Ga5P2As2Sb (Cm, No. 8), under biaxial strain of -3% in the (001) plane by PBEsol -> calculated energy band gap 0.39 eV
ScSn2BiO6 (Imm2, No. 44) by optB86b-vdW (remark: doubtful: the gap is so narrow that the bands may be inverted) -> reciprocal of the direction-averaged inverse hole effective mass 0.930 m_0